{"compound": "Si6GeSn5", "space_group": "Cm", "method": "DFT-r2SCAN", "D(E) averaged from about 0.4 eV below to about 0.4 eV above E_F [states/eV per atom]": 0.091}
{"compound": "MgRh2In", "space_group": "Fm-3m, no. 225", "system": "silver atom occupying a magnesium lattice site, with 25% silver", "method": "DFT (LDA)", "D(E) averaged from about 0.4 eV below to about 0.4 eV above E_F [states/eV per atom]": 0.561}
{"compound": "WTiMo2S8", "space_group": "Pmm2, no. 25", "method": "rVV10", "D(E) averaged from about 0.4 eV below to about 0.4 eV above E_F [states/eV per atom]": 0.330}
{"compound": "La2YGaN", "space_group": "P4/mmm", "system": "neutral Y interstitial, 30-atom cell", "method": "HSEsol", "D(E) averaged from about 0.4 eV below to about 0.4 eV above E_F [states/eV per atom]": 0.408}
{"compound": "ordered YNi2Ge1.5Si0.5", "space_group": "P-4m2, no. 115", "system": "neutral nickel vacancy defect (site 1 of 3), 30 atoms/cell", "method": "DFT-r2SCAN", "D(E) averaged from about 0.4 eV below to about 0.4 eV above E_F [states/eV per atom]": 0.491}
{"compound": "Zr2GaSb3", "space_group": "P-4m2", "system": "Pb substituting for Ga, 1 in 4", "method": "DFT-HSE06", "D(E) averaged from about 0.4 eV below to about 0.4 eV above E_F [states/eV per atom]": 0.288}
{"compound": "MgAg2Cu", "space_group": "I-4m2, no. 119", "method": "DFT-r2SCAN", "D(E) averaged from about 0.4 eV below to about 0.4 eV above E_F [states/eV per atom]": 0.277}
{"compound": "4Hb-tantalum disulphide", "method": "HISS+SOC", "D(E) averaged from about 0.4 eV below to about 0.4 eV above E_F [states/eV per atom]": 0.399}
{"compound": "MnGaGe", "space_group": "P4/nmm, no. 129", "system": "cobalt atom occupying a manganese lattice site, substitution level 1/8", "method": "HSE12s", "D(E) averaged from about 0.4 eV below to about 0.4 eV above E_F [states/eV per atom]": 0.254, "spin polarization near E_F [%]": -4.45, "cell spin magnetic moment [μB]": 28.16, "largest single-site spin moment (m_max) [μB]": 4.098}
{"compound": "δ-Sb2Te", "method": "r²SCAN+rVV10+SOC", "remark": "doubtful", "D(E) averaged from about 0.4 eV below to about 0.4 eV above E_F [states/eV per atom]": 0.148}
{"compound": "Ti3Ni4", "space_group": "R-3", "system": "Rh substituting for Ni (14-fold site), 1 in 16", "method": "r²SCAN+rVV10", "D(E) averaged from about 0.4 eV below to about 0.4 eV above E_F [states/eV per atom]": 0.740}
{"compound": "Zr3Al2O", "space_group": "P4132", "system": "Cl substituting for O, 1 in 4", "method": "BLYP", "D(E) averaged from about 0.4 eV below to about 0.4 eV above E_F [states/eV per atom]": 0.480}
{"compound": "MgGa5", "space_group": "C2/m", "system": "neutral B interstitial, 36-atom cell", "method": "DFT-HSE06", "D(E) averaged from about 0.4 eV below to about 0.4 eV above E_F [states/eV per atom]": 0.318}
{"compound": "SrPtSb", "space_group": "P-6m2, no. 187", "method": "LAK", "remark": "doubtful", "D(E) averaged from about 0.4 eV below to about 0.4 eV above E_F [states/eV per atom]": 0.439}
{"compound": "NiCo2Te4", "space_group": "I41/amd, no. 141", "system": "neutral nickel-on-cobalt antisite defect, 28 atoms/cell", "method": "DFT-PBEsol", "D(E) averaged from about 0.4 eV below to about 0.4 eV above E_F [states/eV per atom]": 0.425}
{"compound": "Mg4Nb4FeRu3Ni4", "space_group": "P-43m, no. 215", "method": "LDA (VWN)", "D(E) averaged from about 0.4 eV below to about 0.4 eV above E_F [states/eV per atom]": 0.785}
{"compound": "Ca3Mg2Ag", "space_group": "C2/m, no. 12", "system": "neutral silver-on-magnesium antisite defect (next to 4 Ag, 8 Ca and 2 Mg), 36 atoms/cell", "method": "r²SCAN+SOC", "D(E) averaged from about 0.4 eV below to about 0.4 eV above E_F [states/eV per atom]": 0.732}
{"compound": "ordered MgHf0.5Zr0.5Rh2", "space_group": "P4/mmm, no. 123", "system": "neutral magnesium vacancy defect (site 1 of 2), 32 atoms/cell", "method": "HSEsol", "D(E) averaged from about 0.4 eV below to about 0.4 eV above E_F [states/eV per atom]": 0.215}
{"compound": "Zr6Co6LiNi2", "space_group": "Immm, no. 71", "method": "DFT-PBEsol", "D(E) averaged from about 0.4 eV below to about 0.4 eV above E_F [states/eV per atom]": 1.014, "formation energy referenced to the Immm phases of Zr2Co2Li and Zr2Co2Ni [meV per atom]": -0.524}
{"compound": "WAl5", "space_group": "P6322, no. 182", "system": "antimony atom occupying a tungsten lattice site, substitution level 1/8", "method": "DFT (LDA)", "D(E) averaged from about 0.4 eV below to about 0.4 eV above E_F [states/eV per atom]": 0.320}
{"compound": "InAuCuBi", "space_group": "P3m1", "method": "DFT-PBEsol", "D(E) averaged from about 0.4 eV below to about 0.4 eV above E_F [states/eV per atom]": 0.368}
{"compound": "Ca3Ga5", "space_group": "P21/m", "method": "DFT (LDA)", "D(E) averaged from about 0.4 eV below to about 0.4 eV above E_F [states/eV per atom]": 0.331}
{"compound": "Nb10Ga6C", "space_group": "P-31m, no. 162", "system": "silicon atom occupying a gallium lattice site, substitution level 1/12", "method": "SG4", "D(E) averaged from about 0.4 eV below to about 0.4 eV above E_F [states/eV per atom]": 0.525}
{"compound": "RuCo5Al6", "space_group": "Cmmm, no. 65", "method": "DFT-HSE06", "D(E) averaged from about 0.4 eV below to about 0.4 eV above E_F [states/eV per atom]": 0.141}
{"compound": "RhCuAl2", "space_group": "Fm-3m, no. 225", "system": "tin atom occupying an aluminum lattice site, substitution level 1/16", "method": "DFT-r2SCAN", "D(E) averaged from about 0.4 eV below to about 0.4 eV above E_F [states/eV per atom]": 0.353}
{"compound": "Sc4BiAs2", "space_group": "P21/m, no. 11", "system": "antimony atom occupying a bismuth lattice site, substitution level 1/4", "method": "HSE03", "D(E) averaged from about 0.4 eV below to about 0.4 eV above E_F [states/eV per atom]": 0.484}
{"compound": "Zr3TaC2N2", "space_group": "R-3m, no. 166", "system": "neutral carbon vacancy defect, 32 atoms/cell", "method": "r²SCAN+SOC", "D(E) averaged from about 0.4 eV below to about 0.4 eV above E_F [states/eV per atom]": 0.290}
{"compound": "TaNbMoRh", "space_group": "F-43m, no. 216", "method": "MS-B86bl", "D(E) averaged from about 0.4 eV below to about 0.4 eV above E_F [states/eV per atom]": 0.876}
{"compound": "Zr3Pt4", "space_group": "R-3, no. 148", "method": "DFT-r2SCAN", "D(E) averaged from about 0.4 eV below to about 0.4 eV above E_F [states/eV per atom]": 0.583}
{"compound": "Nb2CuCS2", "space_group": "P3m1", "system": "neutral Cu-on-Nb antisite (3-fold site), 24-atom cell", "method": "DFT-PBEsol", "D(E) averaged from about 0.4 eV below to about 0.4 eV above E_F [states/eV per atom]": 0.314}
{"compound": "Hf2CSe MAX phase", "system": "neutral selenium-on-carbon antisite defect, 32 atoms/cell", "method": "DFT-HSE06", "D(E) averaged from about 0.4 eV below to about 0.4 eV above E_F [states/eV per atom]": 0.242}
{"compound": "MoAl4", "space_group": "Cm, no. 8", "method": "BEEF-vdW", "D(E) averaged from about 0.4 eV below to about 0.4 eV above E_F [states/eV per atom]": 0.369}